First-principles data

Ba2InF7 [P21/c] by r²SCAN with spin–orbit coupling => electronic band gap at the r2SCAN+SOC level 6.08 eV
HfTi2O6 [C2/m] by r2SCAN => elastic stiffness constant C46 19.4 GPa
MgPd2Au8 [Immm] by r2SCAN => E_f -0.16 eV per atom
Mn3Sn5Cl16 [P1] by r²SCAN+U+rVV10 => mean atomic volume 28.6 Å^3/atom
C15H19ClN2Pd [P-1] by r²SCAN+rVV10 shifted to the HSE06 gap => direct absorption onset at α = 1 μm⁻¹ 3.44 eV, computed absorption onset relative to the band gap 0.01 eV, direct absorption onset at α = 10 μm⁻¹ 4.49 eV, linear absorption coefficient (direct transitions, 589 nm) 0.00 per μm, theoretical maximum power conversion efficiency of a 0.5 μm thick solar cell from direct absorption 0.7 %
TaRh6Sn [P4/mmm] by r2SCAN => bulk resistivity times mean free path along the axis where the product is largest 15.3 ×10⁻¹⁶ Ω m²
BaPtZn2 [R3m] by r2SCAN => DOS at EF with SOC 0.55 per eV per atom
Cu5Au5In2 [C2/m] by r2SCAN => bulk resistivity times mean free path along the axis where the product is largest 10.9 ×10⁻¹⁶ Ω m²